First-principles data

hydrogenated amorphous carbon (a-C:H) with 36% H (modelled as C96H54), one NH3 molecule, at one cell's bottleneck, in a ring of 26 C atoms, centred 1.48 Å from the nearest atom of the undisturbed glass, closest contact N to H 1.78 Å
functional: r2SCAN+rVV10
remark: not checked against measurements; the glass is a bond-switching model; for the intact gas, which may also react with the glass
activation energy of permeability (peak of the lowest-barrier path across the glass, gas-phase reference): 2.36 eV
migration barrier from the lowest-energy site to the highest saddle point on the most favorable path through the glass: 2.84 eV
ΔE_ZPE for the barrier to permeation: 0.17 eV

non-crystalline Si₂N₂O, one H2 molecule, passing through a ring of 5 Si, 4 N and 1 O at one cell's bottleneck, centered 1.87 Å from the nearest atom of the glass before gas insertion, closest approach H to N 1.93 Å
functional: r2SCAN on r2SCAN+rVV10 geometries
remark: not checked against measurements; a learned potential made the glass
activation energy of permeability (peak of the lowest-barrier path across the glass, gas-phase reference): 1.77 eV
migration barrier from the lowest-energy site to the highest saddle point on the most favorable path through the glass: 1.76 eV

amorphous Nb2O5, one H2 molecule, at one cell's bottleneck, in a ring of 6 Nb and 6 O atoms, centred 1.95 Å from the nearest atom of the undisturbed glass, closest contact H to O 1.93 Å
functional: rev-vdW-DF2 on r2SCAN+rVV10 geometries
remark: not checked against measurements; a learned potential made the glass
activation energy of permeability (peak of the lowest-barrier path across the glass, gas-phase reference): 0.77 eV
migration barrier from the lowest-energy site to the highest saddle point on the most favorable path through the glass: 0.87 eV

hydrogenated amorphous silicon carbide (SiC:H) with 42% H (modelled as Si40C44H60), one H2O molecule, at one cell's bottleneck, in a ring of 9 Si and 9 C atoms, centred 1.53 Å from the nearest atom of the undisturbed glass, closest contact H to H 1.79 Å
functional: rev-vdW-DF2 on r2SCAN+rVV10 geometries
remark: not checked against measurements; the glass is a bond-switching model
activation energy of permeability (peak of the lowest-barrier path across the glass, gas-phase reference): 1.05 eV
migration barrier from the lowest-energy site to the highest saddle point on the most favorable path through the glass: 1.52 eV

hydrogenated amorphous silicon carbonitride (SiCN:H) with 39% H (modelled as Si36N22C28H54), one HCl molecule, at one cell's bottleneck, centred 0.98 Å from the nearest atom of the undisturbed glass, closest contact H to H 2.05 Å
functional: PBE0-D3(BJ) on r2SCAN+rVV10 geometries
remark: not checked against measurements; the glass is a bond-switching model; for the intact gas, which may also react with the glass; the gas reacts beyond the saddle
activation energy of permeability (peak of the lowest-barrier path across the glass, gas-phase reference): 1.58 eV
migration barrier from the lowest-energy site to the highest saddle point on the most favorable path through the glass: 2.05 eV

amorphous SiOₓ with x = 1.5 (modelled as Si44O66), one H2 molecule
functional: PBE0-D3(BJ) on r2SCAN+rVV10 geometries
remark: not checked against measurements; the glass is a bond-switching model
median of ETS − E_gas for permeation over 5 cells (TS: highest point of the easiest path through the glass, gas: free-gas reference state): 0.28 eV
energy barrier for diffusion along the easiest path through the glass (highest point minus lowest-energy site, median of 5 supercells): 0.45 eV

organosilicate glass (SiCOH) with 25% of its bridges as Si-CH₂-Si (Si₃₂C₁₆O₄₈H₃₂ model), one Xe atom, at the bottleneck of one simulation cell, within a ring of 8 Si, 2 C and 6 O, centered 1.61 Å from the nearest atom of the unperturbed glass, shortest contact Xe···O 2.93 Å
functional: r2SCAN on r2SCAN+rVV10 geometries
remark: not checked against measurements; the glass is a bond-switching model
activation energy of permeability (peak of the lowest-barrier path across the glass, gas-phase reference): 1.81 eV
migration barrier from the lowest-energy site to the highest saddle point on the most favorable path through the glass: 1.66 eV

non-crystalline SiO₂, one H2O molecule, single-cell bottleneck in a ring containing 11 silicon and 11 oxygen atoms, center-to-nearest-atom distance 2.18 Å in the pristine glass, closest approach 1.71 Å between H and O
functional: PBE0-D3(BJ) on r2SCAN+rVV10 geometries
remark: the same calculation in r2SCAN+rVV10 missed its lab check on average over such films; a learned potential made the glass; a lower path may be missing; the top is approximate, as no saddle converged
activation energy of permeability (peak of the lowest-barrier path across the glass, gas-phase reference): 0.24 eV
migration barrier from the lowest-energy site to the highest saddle point on the most favorable path through the glass: 0.73 eV

non-crystalline TiO₂, one H2 molecule, single-cell bottleneck in a ring containing 5 titanium and 5 oxygen atoms, center-to-nearest-atom distance 1.67 Å in the pristine glass, closest approach 2.03 Å between H and O
functional: rev-vdW-DF2 on r2SCAN+rVV10 geometries
remark: not checked against measurements; a learned potential made the glass; for the intact gas, which may also react with the glass
activation energy of permeability (peak of the lowest-barrier path across the glass, gas-phase reference): 1.28 eV
migration barrier from the lowest-energy site to the highest saddle point on the most favorable path through the glass: 1.25 eV

PSG with a 1:8 P:Si atomic ratio (modeled as Si₃₂P₄O₇₄), one H2O molecule, at the bottleneck of one simulation cell, within a ring of 8 Si, 1 P and 9 O, centered 2.15 Å from the nearest atom of the unperturbed glass, shortest contact H···O 1.78 Å
functional: r2SCAN on r2SCAN+rVV10 geometries
remark: not checked against measurements; the glass is a bond-switching model
activation energy of permeability (peak of the lowest-barrier path across the glass, gas-phase reference): 0.34 eV
migration barrier from the lowest-energy site to the highest saddle point on the most favorable path through the glass: 0.82 eV

amorphous SiBCN with 8% H (modelled as Si28B24N54C8H10), one H2 molecule
functional: PBE0-D3(BJ) on r2SCAN+rVV10 geometries
remark: not checked against measurements; the glass is a bond-switching model; for the intact gas, which may also react with the glass
median of ETS − E_gas for permeation over 5 cells (TS: highest point of the easiest path through the glass, gas: free-gas reference state): 0.27 eV
energy barrier for diffusion along the easiest path through the glass (highest point minus lowest-energy site, median of 5 supercells): 0.46 eV

amorphous SiOCN with 11% H (modelled as Si40O40N18C10H14), one H2O molecule, at one cell's bottleneck, in a ring of 9 Si, 2 C, 2 N and 5 O atoms, centred 2.24 Å from the nearest atom of the undisturbed glass, closest contact O to H 2.26 Å
functional: rev-vdW-DF2 on r2SCAN+rVV10 geometries
remark: not checked against measurements; the glass is a bond-switching model; for the intact gas, which may also react with the glass
activation energy of permeability (peak of the lowest-barrier path across the glass, gas-phase reference): 0.19 eV
migration barrier from the lowest-energy site to the highest saddle point on the most favorable path through the glass: 0.92 eV

low-k organosilicate glass (SiCOH) with a 1:1 CH3:Si ratio (Si₂₂C₂₂O₃₃H₆₆ supercell), one CO2 molecule, at the bottleneck of one simulation cell, centered 0.97 Å from the nearest atom of the unperturbed glass, shortest guest–host contact O···H 2.51 Å
functional: r2SCAN+rVV10
remark: not checked against measurements; the glass is a bond-switching model; a lower path may be missing
activation energy of permeability (peak of the lowest-barrier path across the glass, gas-phase reference): -0.01 eV
migration barrier from the lowest-energy site to the highest saddle point on the most favorable path through the glass: 0.42 eV
ΔE_ZPE for the barrier to permeation: 0.02 eV

a-SiN:H ([H] = 20 at.%, cell composition Si₄₄N₆₂H₂₆), one N2 molecule
functional: r2SCAN+rVV10
remark: not checked against measurements; the glass is a bond-switching model; for the intact gas, which may also react with the glass
median of ETS − E_gas for permeation over 5 cells (TS: highest point of the easiest path through the glass, gas: free-gas reference state): 2.88 eV
gas permeation activation barrier with zero-point vibrational energy (free gas to the highest point on the easiest path through the amorphous matrix, median for 5 cells): 2.95 eV
energy barrier for diffusion along the easiest path through the glass (highest point minus lowest-energy site, median of 5 supercells): 2.45 eV
median ZPE-corrected diffusion barrier over 5 cells, from the most stable site to the highest point of the easiest path through the amorphous network: 2.46 eV

non-crystalline Si₃N₄, one Ar atom, at the bottleneck of one simulation cell, centered 1.92 Å from the nearest atom of the unperturbed glass, shortest guest–host contact Ar···N 2.36 Å
functional: r2SCAN on r2SCAN+rVV10 geometries
remark: not checked against measurements; a learned potential made the glass; bonds of the glass change; the gas only turns or shifts at the saddle; counted from a lower form of the glass; a lower path may be missing
activation energy of permeability (peak of the lowest-barrier path across the glass, gas-phase reference): 8.65 eV
migration barrier from the lowest-energy site to the highest saddle point on the most favorable path through the glass: 6.93 eV

BPSG oxide with atomic ratios B/Si = 3/14 and P/Si = 2/14 (simulation cell Si₂₈B₆P₄O₇₅), one HF molecule, one cell's bottleneck, 5 Si/1 B/1 P/7 O ring, center 2.23 Å from nearest pristine-glass atom, min. contact 1.66 Å (H–O)
functional: r2SCAN+rVV10
remark: not checked against measurements; the glass is a bond-switching model; for the intact gas, which may also react with the glass
activation energy of permeability (peak of the lowest-barrier path across the glass, gas-phase reference): -0.16 eV
migration barrier from the lowest-energy site to the highest saddle point on the most favorable path through the glass: 0.54 eV
ΔE_ZPE for the barrier to permeation: 0.08 eV

hydrogenated amorphous silicon carbonitride (SiCN:H) with 21% H (modelled as Si46N32C26H28), one NO molecule, at one cell's bottleneck, centred 1.83 Å from the nearest atom of the undisturbed glass, closest contact O to H 1.93 Å
functional: PBE0-D3(BJ) on r2SCAN+rVV10 geometries
remark: not checked against measurements; the glass is a bond-switching model; the search can miss sites where the gas takes an electron or reacts; for the intact gas, which may also react with the glass; the gas reacts beyond the saddle
activation energy of permeability (peak of the lowest-barrier path across the glass, gas-phase reference): 1.01 eV
migration barrier from the lowest-energy site to the highest saddle point on the most favorable path through the glass: 1.32 eV

non-crystalline Al₃O₃N, one Ar atom
functional: PBE0-D3(BJ) on r2SCAN+rVV10 geometries
remark: not checked against measurements; a learned potential made the glass; in some cells one of the path's saddles is unconfirmed, so the barrier may be too low, or a lower path may be missing
median of ETS − E_gas for permeation over 5 cells (TS: highest point of the easiest path through the glass, gas: free-gas reference state): 5.45 eV
energy barrier for diffusion along the easiest path through the glass (highest point minus lowest-energy site, median of 5 supercells): 3.39 eV

silicon (amorphous, hydrogenated, 10 at.% H, cell formula H₁₂Si₁₀₈), one CO molecule, bottleneck in one amorphous cell, ringed by 16 Si atoms, centred 1.37 Å from the closest atom of the unperturbed matrix, shortest contact d(C–H) = 1.89 Å
functional: rev-vdW-DF2 on r2SCAN+rVV10 geometries
remark: not checked against measurements; a learned potential made the glass; for the intact gas, which may also react with the glass
activation energy of permeability (peak of the lowest-barrier path across the glass, gas-phase reference): 1.45 eV
migration barrier from the lowest-energy site to the highest saddle point on the most favorable path through the glass: 1.39 eV

amorphous Al2SiO5, one H2 molecule, at one cell's bottleneck, in a ring of 3 Al, 3 Si and 6 O atoms, centred 1.74 Å from the nearest atom of the undisturbed glass, closest contact H to O 2.06 Å
functional: r2SCAN on r2SCAN+rVV10 geometries
remark: not checked against measurements; a learned potential made the glass
activation energy of permeability (peak of the lowest-barrier path across the glass, gas-phase reference): 0.98 eV
migration barrier from the lowest-energy site to the highest saddle point on the most favorable path through the glass: 0.93 eV

low-k organosilicate glass (SiCOH) with a 2:3 CH3:Si ratio (Si₂₇C₁₈O₄₅H₅₄ supercell), one H2 molecule
functional: r2SCAN on r2SCAN+rVV10 geometries
remark: not checked against measurements; the glass is a bond-switching model; in some cells the top is approximate, as no saddle converged
median of ETS − E_gas for permeation over 5 cells (TS: highest point of the easiest path through the glass, gas: free-gas reference state): 0.14 eV
energy barrier for diffusion along the easiest path through the glass (highest point minus lowest-energy site, median of 5 supercells): 0.16 eV

amorphous Ta2O5, one N2 molecule
functional: r2SCAN on r2SCAN+rVV10 geometries
remark: not checked against measurements; a learned potential made the glass; in some cells a lower path may be missing, or what the saddle joins is unconfirmed, or the top is approximate, as no saddle converged
median of ETS − E_gas for permeation over 5 cells (TS: highest point of the easiest path through the glass, gas: free-gas reference state): 2.96 eV
energy barrier for diffusion along the easiest path through the glass (highest point minus lowest-energy site, median of 5 supercells): 2.47 eV

a-SiOC (9 at.% C, H-free, Si₄₂C₁₀O₆₄ supercell), one Cl2 molecule, at the bottleneck of one simulation cell, within a ring of 10 Si, 1 C and 9 O, centered 2.39 Å from the nearest atom of the unperturbed glass, shortest contact Cl···O 2.62 Å
functional: r2SCAN on r2SCAN+rVV10 geometries
remark: not checked against measurements; the glass is a bond-switching model; for the intact gas, which may also react with the glass
activation energy of permeability (peak of the lowest-barrier path across the glass, gas-phase reference): 1.40 eV
migration barrier from the lowest-energy site to the highest saddle point on the most favorable path through the glass: 1.63 eV

non-crystalline GeS₂, one He atom, single-cell bottleneck in a ring containing 9 germanium and 9 sulfur atoms, center-to-nearest-atom distance 2.38 Å in the pristine glass, closest approach 2.76 Å between He and S
functional: r2SCAN on r2SCAN+rVV10 geometries
remark: not checked against measurements; a learned potential made the glass
activation energy of permeability (peak of the lowest-barrier path across the glass, gas-phase reference): 0.29 eV
migration barrier from the lowest-energy site to the highest saddle point on the most favorable path through the glass: 0.28 eV

non-crystalline Si₄O₅N₂, one CH4 molecule, at the bottleneck of one simulation cell, within a ring of 6 Si, 3 N and 3 O, centered 1.97 Å from the nearest atom of the unperturbed glass, shortest contact H···O 1.89 Å
functional: r2SCAN on r2SCAN+rVV10 geometries
remark: not checked against measurements; a learned potential made the glass
activation energy of permeability (peak of the lowest-barrier path across the glass, gas-phase reference): 2.65 eV
migration barrier from the lowest-energy site to the highest saddle point on the most favorable path through the glass: 2.67 eV

Si₃₆F₈O₆₈ model of FSG (SiOF) containing 7 atom % F, one Xe atom, single-cell bottleneck in a ring containing 7 silicon and 7 oxygen atoms, center-to-nearest-atom distance 2.47 Å in the pristine glass, closest approach 2.94 Å between Xe and O
functional: rev-vdW-DF2 on r2SCAN+rVV10 geometries
remark: not checked against measurements; the glass is a bond-switching model
activation energy of permeability (peak of the lowest-barrier path across the glass, gas-phase reference): 1.40 eV
migration barrier from the lowest-energy site to the highest saddle point on the most favorable path through the glass: 1.68 eV

organosilicate glass (SiCOH) with one methyl group to three Si (modelled as Si30C10O55H30), one triplet O2 molecule
functional: rev-vdW-DF2 on r2SCAN+rVV10 geometries
remark: not checked against measurements; the glass is a bond-switching model; the search can miss sites where the gas takes an electron or reacts; in some cells what the saddle joins is unconfirmed, or the top is approximate, as no saddle converged
median of ETS − E_gas for permeation over 5 cells (TS: highest point of the easiest path through the glass, gas: free-gas reference state): 0.36 eV
energy barrier for diffusion along the easiest path through the glass (highest point minus lowest-energy site, median of 5 supercells): 0.57 eV

amorphous HfO2, one Ar atom, at one cell's bottleneck, in a ring of 4 Hf and 4 O atoms, centred 2.03 Å from the nearest atom of the undisturbed glass, closest contact Ar to O 2.41 Å
functional: r2SCAN on r2SCAN+rVV10 geometries
remark: not checked against measurements; a learned potential made the glass; bonds of the glass change; a lower path may be missing
activation energy of permeability (peak of the lowest-barrier path across the glass, gas-phase reference): 4.52 eV
migration barrier from the lowest-energy site to the highest saddle point on the most favorable path through the glass: 2.75 eV

BSG dielectric containing four boron atoms per 15 silicon atoms (represented by Si₃₀B₈O₇₂), one H2 molecule
functional: rev-vdW-DF2 on r2SCAN+rVV10 geometries
remark: not checked against measurements; the glass is a bond-switching model; in some cells one of the path's saddles is unconfirmed, so the barrier may be too low
median of ETS − E_gas for permeation over 5 cells (TS: highest point of the easiest path through the glass, gas: free-gas reference state): 0.36 eV
energy barrier for diffusion along the easiest path through the glass (highest point minus lowest-energy site, median of 5 supercells): 0.47 eV

non-crystalline MgSiO₃, one H2 molecule, at the bottleneck of one simulation cell, within a ring of 3 Mg, 3 Si and 6 O, centered 1.1 Å from the nearest atom of the unperturbed glass, shortest contact H···O 1.69 Å
functional: r2SCAN+rVV10
remark: not checked against measurements; a learned potential made the glass; bonds of the glass change
activation energy of permeability (peak of the lowest-barrier path across the glass, gas-phase reference): 1.32 eV
migration barrier from the lowest-energy site to the highest saddle point on the most favorable path through the glass: 1.29 eV
ΔE_ZPE for the barrier to permeation: 0.18 eV

amorphous SiO₂ with one OH group per six Si atoms (Si₃₆O₇₅H₆ model), one He atom, one cell's bottleneck, 7 Si/7 O ring, center 1.98 Å from nearest undisplaced glass atom, min. contact He–H 2.07 Å
functional: r2SCAN on r2SCAN+rVV10 geometries
remark: not checked against measurements; the glass is a bond-switching model
activation energy of permeability (peak of the lowest-barrier path across the glass, gas-phase reference): 0.33 eV
migration barrier from the lowest-energy site to the highest saddle point on the most favorable path through the glass: 0.34 eV